Simulation summary

We ran CCSD(T)//ωB97X-D3(BJ) on gaseous RuH(CO)2 (name: dicarbonylhydridoruthenium) (remark: not checked against measurements; spin-contaminated) and found that its vertical electron affinity is 1.23 eV. We ran transition-state theory on r²SCAN+rVV10 on the reaction [C2H6N]* + Ru(EtCp)2 → EtCp* + [C2H6N]Ru(EtCp) (Ru(EtCp)2 = bis(ethylcyclopentadienyl)ruthenium) at a full inhibitor layer of bis(dimethylamino)dimethylsilane (bound by SiMe2(NMe2)2 → SiC4H12N* + C2H6N*; 1.3 per nm²) on bare W(110) (1.48 nm² cell, gas at 10 Pa) (remark: not checked against measurements; from a constrained structure, not a true saddle; with estimated vibrations) and found that its log10 of the prefactor of the reaction from the adsorbed state in s⁻¹ (250 °C) is 12.6 and its log10 of the rate constant of the reaction from the adsorbed state in s⁻¹ (250 °C) is -31.5. We ran r2SCAN on GaAs (F-43m) with Ge on 1.56% of the Ga sites (3.4×10²⁰ cm⁻³) (periodic array of neutral dopants, at the undoped r2SCAN lattice, site symmetry -43m) (remark: not checked against measurements) and found that its mean nearest-neighbor distance of Ge is 2.485 Å, its displacement of Ge from the lattice site is 0.00 Å and its mean nearest-neighbor distance of the replaced atom in the undoped host is 2.454 Å. When the band of the antisymmetric C-H stretch of CH3 bonded to C (6 modes per cell) at the reacting site after the step N-H* + Hf(NEtMe)4 → N-Hf(NEtMe)3* + HNEtMe on AlN(10-10) fully covered with Al–NH2 and N–H groups (one adsorbate per top-layer Al or N) (simulation cell of 0.9 nm²) is calculated with r²SCAN+rVV10 (remark: the product may have lower forms), the mean length of the stretching bonds is 1.094 Å. When Cr(acac)3 adsorbed on α-cristobalite SiO2(101) with 4.9 single silanols per nm² (coverage 0.61 per nm², intact) is calculated with r²SCAN+rVV10 (remark: this method missed its lab check), the adsorption energy (negative if bound) is -1.49 eV. We ran HSE06 on r²SCAN+rVV10 geometries on wurtzite Al0.667Yb0.333N, 180° domain wall, (11-20) wall plane (armchair-type inversion domain boundary, one disorder realization with 240 sites) (remark: not checked against measurements; the path didn't fully converge) and found that its mean barrier for the wall to move one step, held flat is 167 mJ/m². We ran HSE06 + a hydrogenic model with r²SCAN's band mass on the point defect Sn_Al in CuAu-ordered Ga0.5Al0.5As (#115) (ordered phase of the alloy) (remark: not converged with the cell's size; this method missed its lab check) and found that its transition level above valence band (+1/0) is 1.83 eV and its transition level below conduction band (+1/0) is 0.02 eV. We ran r2SCAN on an In atom (with a share of the trapped electrons; neighbours O at 2.08, 2.11, 2.12 and 2.63 Å; nearest metal In at 2.68 Å; 3.21 Å from the defect) at interstitial H (charge -1; as a hydroxyl; nearest metals Ga at 2.5 Å, Zn at 2.7 Å, In at 3.0 Å, In at 3.2 Å and Zn at 3.6 Å) in amorphous InGaZnO4 (remark: such values missed their lab check, which had only other elements; a learned potential made the glass; metals trap two of the electrons, and in HSE06 such forms are almost never as stable as charge +1; includes a lasting rearrangement of the glass; the sign means little, as η is near 1) and found that its quadrupole coupling C_Q of ¹¹⁵In is 213 MHz and its field-gradient asymmetry η is 0.90. We ran r2SCAN on an O atom (bonded to 3 Zn; 2.76 Å from the defect) at an O vacancy holding two H (charge 0; as two H on metals; the missing O was bonded to 1 Ga and 3 Zn; nearest metals Zn at 1.6 Å, Ga at 1.9 Å, Zn at 1.9 Å, Zn at 3.0 Å and Zn at 3.2 Å) in amorphous ternary oxide containing gallium and zinc in a mole ratio of 1 to 2 (remark: such values missed their lab check; a learned potential made the glass) and found that its quadrupole coupling C_Q of ¹⁷O is 4.79 MHz and its field-gradient asymmetry η is 0.48. We ran r²SCAN+rVV10//PBE0-D3(BJ) on the gas-phase reaction Zn(C2H5)I → ZnHI + C2H4 (remark: the same calculation in ωB97M-V missed its lab check on main-group barriers) and found that its activation enthalpy at 298 K (one step) is 191.8 kJ/mol. We ran rev-vdW-DF2 on the reaction Ru(CH3C(O)CHC(CH2)O)(acac)* → Ru(acac)* + CH3C(O)CHC(CH2)O* on Ru(0001) (acac: acetylacetonate) (remark: the barrier may be too low, as DFT didn't follow the whole path; DFT didn't follow the whole path; an earlier saddle may be higher) and found that its Ru-O distance in the transition state (breaking bond) is 2.94 Å, its magnitude of the transition state's imaginary frequency (rigid slab) is 72 cm-1, its net Bader charge on the adsorbate in the transition state is -1.49 e and its zero-point correction to the forward barrier is -0.07 eV. When the reaction PH3(g) → PH2* + H* (dissociative adsorption; PH2 goes to the Si atom and H to the P atom) at the two atoms of one dimer (bare Si and bare P) on clean Si(001)-2×1 (2.36 nm² cell) is calculated with transition-state theory on RPBE//r²SCAN+rVV10 (remark: r2SCAN+rVV10 missed its lab check on barriers; a lower path may exist; the adsorbed state is at another site), the log10 of the rate constant of crossing the barrier in s⁻¹ (from the adsorbed state, 400 °C) is 5.7, the log10 of the rate constant of crossing the barrier in s⁻¹ (from the adsorbed state, 600 °C) is 7.3, the log10 of the rate constant of crossing the barrier in s⁻¹ (from the adsorbed state, 800 °C) is 8.3 and the log10 of the rate constant of crossing the barrier in s⁻¹ (from the adsorbed state, 1000 °C) is 9.0. We ran r2SCAN on complex of one oxygen vacancy and 2 fluorine atoms near the a-Al2O3/a-InGaZn4O7 interface (a-Al2O3 side of interface 2, d = 0.4 Å) (remark: one site in one model; a nearby site is lower; a lower state of another sort isn't counted; includes a wider rearrangement of the stack; an unsure charge correction; a lower structure may be missing; not checked against measurements) and found that its passivation reaction energy (negative if exothermic) exchanging atoms with F2 molecules (Fermi level at mid-gap of amorphous InGaZn4O7) is -6.73 eV and its passivation reaction energy (negative if exothermic) from 2 HF, releasing H2 (Fermi level at mid-gap of amorphous InGaZn4O7) is -1.10 eV. We ran RPBE//rev-vdW-DF2 on HF adsorbed on the Al/Ni-terminated NiAl(110) surface (remark: the same calculation in rev-vdW-DF2 missed its lab check) and found that its adsorption energy (negative if bound) is -0.01 eV. When orthorhombic ZrIr (#63) (b > c > a) is calculated with r²SCAN + Boltzmann transport with electron-phonon scattering (remark: this method missed its lab check on Hall coefficients for a constant mean free path; so anisotropic that a polycrystal's value can lie far from the mean), the ordinary weak-field Hall coefficient at 295 K (negative if electron-like) (field along a) is 14.5 ×10⁻¹⁰ m³/C, the ordinary weak-field Hall coefficient at 295 K (negative if electron-like) (field along b) is -1.51 ×10⁻¹⁰ m³/C, the ordinary weak-field Hall coefficient at 295 K (negative if electron-like) (field along c) is 2.90 ×10⁻¹⁰ m³/C, the ordinary weak-field Hall coefficient at 295 K (negative if electron-like) (averaged over directions) is 5.30 ×10⁻¹⁰ m³/C and the phonon-limited Hall mobility at 295 K (from the means over directions) is 40 cm²/(V s). When an isolated pair of neutral Na and W atoms (lowest electronic state found, head-on collision, by centre-of-mass energy) is calculated with scalar-relativistic LDA (remark: not checked against measurements; lacks spin-orbit coupling, which matters here), the distance of closest approach (at 1 eV) is 1.993 Å, the distance of closest approach (at 3 eV) is 1.822 Å, the distance of closest approach (at 10 eV) is 1.539 Å, the distance of closest approach (at 30 eV) is 1.267 Å and the distance of closest approach (at 100 eV) is 0.980 Å.